DFT results

Within transition-state theory on optB88-vdW//r²SCAN+rVV10, the reaction [C5H4N]* + Ru(EtCp)(dmpd) → dmpd* + [C5H4N]Ru(EtCp)* (Ru(EtCp)(dmpd) = (2,4-dimethylpentadienyl)(ethylcyclopentadienyl)ruthenium) at a full inhibitor layer of pyridine (bound by pyridine → C5H4N* + ½ H2; 4.5 per nm²) on bare TiN(100) (1.78 nm² cell, gas at 10 Pa) (remark: not checked against measurements; from a constrained structure, not a true saddle; the final products' energy is unknown; with estimated vibrations) is found to have a lg(r_net / s⁻¹) per site, competing pathways excluded, T = 150 °C of -80.0, a lg(r_net / s⁻¹) per site, competing pathways excluded, T = 250 °C of -65.0 and a lg(r_net / s⁻¹) per site, competing pathways excluded, T = 350 °C of -54.8. Within transition-state theory on r²SCAN+rVV10, the reaction O-H* + HfCpCl3 → O-HfCl3* + CpH (HfCpCl3 = trichloro(cyclopentadienyl)hafnium) at a full inhibitor layer of acetic acid (bound by AcOH + OH* → C2H3O2* + H2O; 3.4 per nm²) on amorphous SiO2 with 4.1 OH per nm² (1.45 nm² cell, gas at 10 Pa) (remark: not checked against measurements; one patch of a glass that a learned potential made; the slab has a lower form; with estimated vibrations) is found to have a lg(r_net / s⁻¹) per site, competing pathways excluded, T = 150 °C of -19.9, a lg(r_net / s⁻¹) per site, competing pathways excluded, T = 250 °C of -16.6 and a lg(r_net / s⁻¹) per site, competing pathways excluded, T = 350 °C of -14.3. The reaction O-H* + Ru(EtCp)2 → O-Ru(EtCp)* + EtCpH (Ru(EtCp)2 = bis(ethylcyclopentadienyl)ruthenium) at a full inhibitor layer of trimethoxy(propyl)silane (bound by Si(nPr)(OMe)3 + H* → SiC5H13O2* + CH4O; 2.0 per nm²), less one molecule per cell, on amorphous TiO2 with 4.1×10¹⁴ OH/cm² (1.46 nm² surface unit cell, gas-phase pressure of 10 Pa) was studied in transition-state theory on HSE06-D3(BJ)//r²SCAN+rVV10 (remark: not checked against measurements; one patch of a glass that a learned potential made; the product can fall back, so it assumes a further step that takes 1 s; with estimated vibrations), where its lg(r_net / s⁻¹) per site, competing pathways excluded, T = 150 °C equals -15.9, its lg(r_net / s⁻¹) per site, competing pathways excluded, T = 250 °C equals -12.8 and its lg(r_net / s⁻¹) per site, competing pathways excluded, T = 350 °C equals -10.2. Within transition-state theory on optB88-vdW//r²SCAN+rVV10, the reaction SnCl4 → SnCl3* + Cl* on amorphous Al2O3 with 7.2×10¹⁴ OH/cm² (1.11 nm² surface unit cell, gas-phase pressure of 10 Pa) (remark: r2SCAN+rVV10 missed its lab check on sticking probabilities; one patch of a glass that a learned potential made; other bonds change too; the product can fall back, so it assumes a further step that takes 1 s; the slab has a lower form; with estimated vibrations) is found to have a lg(r_net / s⁻¹) per site, competing pathways excluded, T = 150 °C of -5.7, a lg(r_net / s⁻¹) per site, competing pathways excluded, T = 250 °C of -5.4, a lg(r_net / s⁻¹) per site, competing pathways excluded, T = 350 °C of -6.8 and a lg(r_net / s⁻¹) per site, competing pathways excluded, T = 450 °C of -8.0.